Calculated properties

When a freestanding (101)-oriented monoclinic ZrO2 (P21/c) thin film with a thickness of 7 cation layers (uncovered surfaces) is calculated with r²SCAN+rVV10 (remark: not checked against measurements), the cation interlayer distance d_1,2, counted from the surface and averaged over the two sides of the slab is 1.246 Å, the cation interlayer distance d_2,3, counted from the surface and averaged over the two sides of the slab is 1.978 Å and the cation interlayer distance d_3,4, counted from the surface and averaged over the two sides of the slab is 1.659 Å.
When a free-standing (001) film of 6 cation layers cut from anatase (I41/amd) TiO2 (bare) is calculated with r²SCAN+rVV10 (remark: not checked against measurements), the cation interlayer distance d_1,2, counted from the surface and averaged over the two sides of the slab is 2.315 Å, the cation interlayer distance d_2,3, counted from the surface and averaged over the two sides of the slab is 2.390 Å and the cation interlayer distance d_3,4, counted from the surface and averaged over the two sides of the slab is 2.377 Å.
We ran r²SCAN+rVV10 on a Pca2_1 HfO2 (111) slab in vacuum (5 cation layers) (polar axis: c, cell area: 45 Å², positive face: N replaces O, negative face: H⁺ added, 1 of each per cell) (remark: not checked against measurements) and found that its interlayer spacing between cation layers 1 and 2 (numbered from the positively polarized surface) is 2.898 Å, its interlayer spacing between cation layers 2 and 3 (numbered from the positively polarized surface) is 2.946 Å, its interlayer spacing between cation layers 3 and 4 (numbered from the positively polarized surface) is 2.942 Å and its interlayer spacing between cation layers 4 and 5 (numbered from the positively polarized surface) is 2.926 Å.
We ran r²SCAN+rVV10 on a free-standing (100) film of 6 cation layers cut from non-polar orthorhombic (Pbcn) Hf0.5Zr0.5O2 (indexed on a 4.9 × 5.7 × 5.2 Å cell, Hf and Zr in alternate planes, with 2 H2O taken up on each face per 30 Å² cell) (remark: not checked against measurements) and found that its cation interlayer distance d_1,2, counted from the surface and averaged over the two sides of the slab is 2.481 Å, its cation interlayer distance d_2,3, counted from the surface and averaged over the two sides of the slab is 2.472 Å and its cation interlayer distance d_3,4, counted from the surface and averaged over the two sides of the slab is 2.475 Å.
When a free-standing (-201) film of 6 cation layers cut from β (C2/m) Ga2O3 (indexed on a 12.2 × 3.0 × 5.8 Å cell, 2×1 cell, with 2 NH3 taken up on each face per 45 Å² cell) is calculated with r²SCAN+rVV10 (remark: not checked against measurements), the cation interlayer distance d_1,2, counted from the surface and averaged over the two sides of the slab is 1.761 Å, the cation interlayer distance d_2,3, counted from the surface and averaged over the two sides of the slab is 2.896 Å and the cation interlayer distance d_3,4, counted from the surface and averaged over the two sides of the slab is 1.825 Å.
We ran r²SCAN+rVV10 on a substrate-free GeO2 film (tetragonal rutile, P42/mnm) with (110) orientation and 4 layers of cations ((2×1) surface cell of 36 Å², 1 NH3 adsorbed per side) (remark: not checked against measurements) and found that its cation interlayer distance d_1,2, counted from the surface and averaged over the two sides of the slab is 3.131 Å and its cation interlayer distance d_2,3, counted from the surface and averaged over the two sides of the slab is 3.129 Å.
When an isolated SnO2(100) slab of 10 cation planes built from the α-PbO2-like Pbcn phase (indices in the a, b, c = 4.7, 5.7, 5.2 Å setting, adsorbate-free) is calculated with r²SCAN+rVV10 (remark: not checked against measurements), the cation interlayer distance d_1,2, counted from the surface and averaged over the two sides of the slab is 2.342 Å, the cation interlayer distance d_2,3, counted from the surface and averaged over the two sides of the slab is 2.360 Å, the cation interlayer distance d_3,4, counted from the surface and averaged over the two sides of the slab is 2.367 Å, the cation interlayer distance d_4,5, counted from the surface and averaged over the two sides of the slab is 2.367 Å and the cation interlayer distance d_5,6, counted from the surface and averaged over the two sides of the slab is 2.368 Å.
When a free-standing (0001) film of 6 cation layers cut from layered hexagonal (P63/mmc) AlN (indexed on a 3.3 × 3.3 × 4.1 Å cell, bare) is calculated with r²SCAN+rVV10 (remark: not checked against measurements), the cation interlayer distance d_1,2, counted from the surface and averaged over the two sides of the slab is 2.002 Å, the cation interlayer distance d_2,3, counted from the surface and averaged over the two sides of the slab is 2.074 Å and the cation interlayer distance d_3,4, counted from the surface and averaged over the two sides of the slab is 2.060 Å.